Computed values

| Crystal | System | Functional | Remark | Vertical transition level relative to the valence band maximum of In0.5Ga0.5As, q = 0 → +1 [eV] | Lattice relaxation energy following the vertical 0 → +1 transition [eV] | ΔQ (+1/0) [amu^½ Å] |
|---|---|---|---|---|---|---|
| V_As close to the interface of Al2O3 and As-terminated In0.5Ga0.5As(001) | 1.1 Å into the In0.5Ga0.5As from interface 1, the upper As-terminated (001) face of In0.5Ga0.5As against Al2O3, at a site bonded to 1 Al + 1 Ga + 1 In | HSE06 | one site in one model; one charge is only metastable; not converged with the cell's size; a charge may be bound only by the small cell; this method missed its lab check; includes rebonding | 0.77 | 0.17 | 4.5 |